First-principles data

Formula, Space group, Method, Remark, Magnetic moment [Bohr magnetons per atom]
Bi1 Ca2 I1, "R3̄m, #166", r2SCAN meta-GGA, -, 0.00
Au4 Cd2 Sm1, "I4/mmm, #139", r2SCAN meta-GGA, 4f moments left out, 0.00
Si6 Ta1 Ti2, "Cmcm, #63", r2SCAN meta-GGA, -, 0.00
Cs2 O4 S1, "C2/m, #12", DFT (PBE), -, 0.00
Co7 Cu1 Fe8, "Pm3̄m, #221", r2SCAN meta-GGA, -, 2.29
Ru1 Si3 Th2, "Fmmm, #69", r2SCAN meta-GGA, -, 0.00
orthorhombic YCrO₃, -, DFT (PBE), -, 0.00
Mn1 O6 Ta2, "C2/m, #12", DFT (PBE), -, 0.00
Co4 Mn1 Se4, "P4̄2m, #111", r2SCAN meta-GGA, -, 0.56
C2 Li1 Sc2 Ta1, "P6₃/mmc, #194", r2SCAN meta-GGA, -, 0.14
SrCaMn2O4, R-3m, r2SCAN+U, -, 0.00
ferroelectric RbH₂AsO₄, -, r2SCAN meta-GGA, -, 0.00
TaPtGa, F-43m, DFT (PBE), -, 0.00
Cs1 Fe1 O4 Ti1, "F4̄3m, #216", r2SCAN meta-GGA, -, 0.00
Co4 K3 O8, "P4mm, #99", r2SCAN+U, -, 0.01
Sr2ZnPN, P63/mmc, r2SCAN meta-GGA, -, 0.00
Br1 Cs1 F4 Tl4, "R3̄m, #166", r2SCAN+rVV10, -, 0.00
Ag5 O6 Pb2, "C2/m, #12", r2SCAN meta-GGA, -, 0.00
Co3 Ge1 Si2, "Pmc2₁, #26", r2SCAN meta-GGA, -, 0.00
Ce2Pd6Zn11, R-3m, DFT (PBE), -, 0.10
Ag1 F4 Mn1, "C2/m, #12", r2SCAN+U+rVV10, -, 0.00
Ba2 Bi3 Ga1 Rb2, "Pm, #6", r2SCAN meta-GGA, -, 0.00
F6 Mn1 Pd1 Rb2, "Fm3̄m, #225", r2SCAN meta-GGA, -, 0.30
RbCu(SO4)2, P321, r2SCAN meta-GGA, the magnetic order is undecided, 0.17